| Compound | Symmetry | Case | Method | Remark | Result |
|---|---|---|---|---|---|
| HNMe2 adsorbed on bare TiN(100) | - | coverage 0.86 per nm², intact | r2SCAN+rVV10 | - | slab deformation energy 0.08 eV; adsorbate contribution to the deformation energy 0.02 eV; interaction energy of adsorbate and substrate frozen in their adsorbed geometries -1.25 eV; nonlocal correlation contribution to the adsorption energy (dispersion) -0.33 eV |
| antipolar orthorhombic HfO2 (Pbca) with 3.12% of the cations replaced by V and 1.56% of the anions by N | - | stress-free, one quasi-random Hf31VO63N cell | r2SCAN+rVV10 | - | N effective coordination number 1.0; mean bond distance of N to its bonded neighbours 1.637 angstrom |
| pair of neutral Kr and Pt atoms in vacuum | - | lowest electronic state found, head-on collision, by centre-of-mass energy | scalar-relativistic Hartree-Fock | not checked against measurements | minimum interatomic separation R_min in a collision at 300 eV 0.948 angstrom; minimum interatomic separation R_min in a collision at 1000 eV 0.702 angstrom; minimum interatomic separation R_min in a collision at 3000 eV 0.515 angstrom |
| amorphous In-Ga-Zn oxide (In:Ga:Zn = 4:2:3) | - | O atom (neighbours Ga at 1.84 Å (which has 4 O), Ga at 1.84 Å (4 O), Zn at 1.99 Å (4 O)), defect-free, quenched sample 3, 1 eV broadening, energy scale calibrated to ZnO's measured peak | r2SCAN with half a core hole | such values missed their lab check; a learned potential made the glass | leading-edge position of the O K-edge XAS at σ_abs = 0.25 Mb 532.79 eV; O K-edge XAS intensity-weighted average energy (IWAE, 528–548 eV) 539.08 eV; photon energy hν of the single maximum in the O K-edge photoabsorption cross-section 537.3 eV |
| combined attack of H3PO4 and H3O⁺ on a Si(OSiH3)2(OH)-OSiH3 cluster representing SiO2 with Si–O bond rupture in aqueous medium | - | 3 further explicit waters, etchant at 1 mol/L, its parts already together, associative path | ωB97M-V/SMD//B3LYP-D4 | this method missed its lab check; in ωB97M-V/SMD it lies below a neighboring minimum, so is no barrier from that side | free energy at 25 °C of the third activated complex (cleavage of the Si-O bond) with the separated reactants taken as zero 60.7 kJ/mol |
| 3C-SiC | F-43m | Cu on C's site, charge +3, Cu relaxed off the site, like an interstitial beside a vacancy, no free-carrier scattering, 1e20 defects/cm³ | HSE06 (partly with r2SCAN force constants) + T-matrix and Boltzmann transport | the same calculation in r2SCAN missed its lab check on dopants that give free carriers; the defect's scattering is probably a little low; from a small supercell, whose images affect the defect strongly | mean phonon scattering rate at 2 THz due solely to defect-induced IFC changes 0.49 ns⁻¹; mean phonon scattering rate at 3 THz due solely to defect-induced IFC changes 3.6 ns⁻¹; mean phonon scattering rate at 4 THz due solely to defect-induced IFC changes 23 ns⁻¹; mean phonon scattering rate at 6 THz due solely to defect-induced IFC changes 230 ns⁻¹; mean phonon scattering rate at 8 THz due solely to defect-induced IFC changes 150 ns⁻¹; mean phonon scattering rate at 12 THz due solely to defect-induced IFC changes 130 ns⁻¹ |
| single Cu adatom on Ru(0001) with 0.25 ML Co substituted into the top layer | - | - | RPBE | the same calculation in r2SCAN+rVV10 missed its lab check on metal adatoms; the added element's arrangement is assumed | adatom binding energy relative to the free atom (negative = bound) -2.743 eV |
| amorphous HfO2 with 6.7 OH/nm² | - | reaction [C6H5N]H* + Hf(OtBu)4 → [C6H5N]Hf(OtBu)3* + tBuOH (Hf(OtBu)4 = tetrakis(tert-butoxo)hafnium) at a full inhibitor layer of aniline (bound by aniline + OH* → C6H6N* + H2O; 4.2 per nm²), 1.19 nm² cell, gas at 10 Pa | transition-state theory on rev-vdW-DF2//r2SCAN+rVV10 | not checked against measurements; crowded by its periodic images; from a constrained structure, not a true saddle; one patch of a glass that a learned potential made; the products lie above the transition state; with estimated vibrations | log10 of net reaction events per site per second at 150 °C, disregarding competing reactions -35.3; log10 of net reaction events per site per second at 250 °C, disregarding competing reactions -30.1; log10 of net reaction events per site per second at 350 °C, disregarding competing reactions -26.6 |
| W3Ni2N | P4132 | r2SCAN structure | LAK | - | ρλ at constant λ 40.0 ×10⁻¹⁶ Ω m² |
| pair of neutral S and Sr atoms in vacuum | - | lowest electronic state found, relative to the separate atoms | scalar-relativistic CCSD(T) | not checked against measurements | interaction energy at a separation of 1.8 Å 3.290 eV; interaction energy at a separation of 2 Å -0.713 eV; interaction energy at a separation of 2.2 Å -2.513 eV |
| bare Si(100), with buckled dimers (p(2×2)) | - | C atom (in C2F3O2; bonded to 3 F and C) of reacted CF3COOH (split into C2F3O2 (on Si) and H (on Si)), coverage 0.85 per nm² | HSE06 ΔSCF on r2SCAN+rVV10 geometries | not checked against measurements; other products may be lower; less sure, as electrons probably drifted into a level that the hole pulls down | C 1s XPS chemical shift referenced to the C atom bonded to C and 3 F in the free CF3COOH molecule -2.63 eV |
| interstitial H atom in the vicinity of the a-HfO2/a-InGaZnO4 interface | - | 5.2 Å into the amorphous HfO2 from interface 1, bonded to 1 O at charge +1, bonded to 2 Hf at charge -1 | TASK | one site in one model; shallow levels aren't counted | q for E_VBM ≤ E_F ≤ E_CBM in a-InGaZnO4 1 e |
| amorphous indium-gallium oxide (1:2 In:Ga) | - | O atom (of a hydroxyl; neighbours In at 2.17 Å (which has 5 O), In at 2.23 Å (6 O); H at 0.991 Å; 0.99 Å from the defect) at interstitial H (charge -1; as a hydroxyl; nearest metals In at 2.6 Å, In at 2.8 Å, Ga at 2.9 Å, Ga at 3.0 Å and Ga at 3.4 Å) | r2SCAN ΔSCF | a learned potential made the glass; metals trap two of the electrons, and in HSE06 such forms are almost never as stable as charge +1; without the cell's charged background, about 0.2 eV higher per unit of positive charge | oxygen 1s core-level binding energy minus its mean value in the film without defects 0.17 eV |
| pristine Pt(111) | - | reaction [C2H3O2]* + MoCl5 → Cl* + [C2H3O2]MoCl4* at a full inhibitor layer of acetic acid (bound by AcOH → C2H3O2* + ½ H2; 7.2 per nm²), 1.67 nm² cell | rev-vdW-DF2//r2SCAN+rVV10 | not checked against measurements; a product has no bond to the surface, and might desorb | adsorbed-product state energy with respect to the isolated reactants -1.22 eV |
| gas-phase reaction WF6 + Si(CH3)(OSiH3)3 → W(CH3)F5 + SiF(OSiH3)3 | - | second reactant: a molecular model of a methyl; surface modeled: a low-k organosilicate | ωB97X-D3(BJ) | - | length of the newly formed W–C bond in the first product 2.11 angstrom; BO_Mayer(W–C) of the new bond in product 1 1.09; Hirshfeld charge of W in the first product 0.93 e; new Si–F bond length in the second product 1.58 angstrom; Mayer bond order of the second product's new silicon–fluorine bond 1.22; Hirshfeld charge of the reaction-site Si atom in the second product 0.63 e |
| low-density a-InGaZnO4 (ρ = 5.24 g/cm³) | - | O atom (bonded to 1 In and 2 Ga; 2.94 Å from the defect) at an O vacancy holding one H (charge +1; as H on metal; the missing O was bonded to 2 Ga and 1 Zn; nearest metals Ga at 1.7 Å, Ga at 1.8 Å, Zn at 3.4 Å, Ga at 3.9 Å and In at 3.9 Å) | r2SCAN | such values missed their lab check; a learned potential made the glass | oxygen-17 quadrupolar coupling C_Q 4.85 MHz; asymmetry parameter of the nuclear quadrupole interaction 0.61 |